{"compound": "tetragonal ZrSiS(001) deposited on trigonal Ge2As2Te5(0001), lattice match 2", "method": "r2SCAN+rVV10", "remark": "this method failed a lab check: work of separation", "work of separation [J/m²]": 0.358}
{"compound": "Pmc21 AlInN2(100) [wurtzite (11-20)] on P63/mmc WSe2(0001)", "method": "r2SCAN+rVV10", "work of separation [J/m²]": 0.440, "shortest distance across [Å]": 3.05, "interface dipole [eV]": 0.256}
{"compound": "Pnma Ca2Si(001) on Pbcm TlF(100)", "method": "r2SCAN+rVV10", "work of separation [J/m²]": 0.621, "shortest distance across [Å]": 2.17, "interface dipole [eV]": -0.333}
{"compound": "Fm-3m Ir(111) on Pnma ScAlO3(100)", "method": "r2SCAN+rVV10", "remark": "this method failed a lab check: work of separation", "work of separation [J/m²]": 1.60}
{"compound": "cubic K2SnCl6(100) deposited on cubic RbBr(100)", "method": "r2SCAN+rVV10", "work of separation [J/m²]": 0.168, "shortest distance across [Å]": 3.15, "interface dipole [eV]": 0.150}
{"compound": "η′-Cu6Sn5(001) deposited on cubic CoSi2(110)", "method": "r2SCAN+rVV10", "work of separation [J/m²]": 2.36, "shortest distance across [Å]": 2.30, "contact potential [eV]": -0.525}
{"compound": "rhombohedral MoS2(0001) deposited on hexagonal SrCuAs(0001)", "method": "r2SCAN+rVV10", "work of separation [J/m²]": 0.844, "shortest distance across [Å]": 2.94, "interface dipole [eV]": 2.57}
{"compound": "tetragonal Zr3GeO8(001) deposited on cubic BaTe(100)", "method": "r2SCAN+rVV10", "work of separation [J/m²]": 0.721, "shortest distance across [Å]": 2.82, "interface dipole [eV]": 0.770}
{"compound": "P4/nmm LaCuOSe(100) on I-42d CuBSe2(110)", "method": "r2SCAN+rVV10", "work of separation [J/m²]": 0.405, "shortest distance across [Å]": 2.46, "interface dipole [eV]": -0.396}
{"compound": "cubic SrPd2(111) deposited on hexagonal C(0001)", "method": "r2SCAN+rVV10", "work of separation [J/m²]": 0.945, "shortest distance across [Å]": 2.29, "contact potential [eV]": -1.47}
{"compound": "tetragonal HgCdTe2(100) [zincblende (110)] deposited on tetragonal HfO2(101)", "method": "r2SCAN+rVV10", "work of separation [J/m²]": 0.523, "shortest distance across [Å]": 2.25, "interface dipole [eV]": -0.0739}
{"compound": "orthorhombic Co2Si(100) deposited on rhombohedral YOF(01-12)", "method": "r2SCAN+rVV10", "remark": "this method failed a lab check: work of separation", "work of separation [J/m²]": 1.92}
{"compound": "orthorhombic Bi2O2S(011) deposited on tetragonal BaTiO3(100)", "method": "r2SCAN+rVV10", "work of separation [J/m²]": 1.13, "shortest distance across [Å]": 1.89, "interface dipole [eV]": -1.51}
{"compound": "Pm-3m SrTiO3(100) on I-42m Cu2HgSiTe4(001)", "method": "r2SCAN+rVV10", "work of separation [J/m²]": 0.658, "shortest distance across [Å]": 1.92, "interface dipole [eV]": -2.06}
{"compound": "R-3m PdCoO2(0001) on Cmc21 Zn2PN3(100)", "method": "r2SCAN+rVV10", "remark": "this method failed a lab check: work of separation", "work of separation [J/m²]": 2.74}
{"compound": "Cmcm KCuO2(110) on P-3m1 ZrS2(0001)", "method": "r2SCAN+rVV10", "work of separation [J/m²]": 0.266, "shortest distance across [Å]": 3.12, "interface dipole [eV]": -1.35}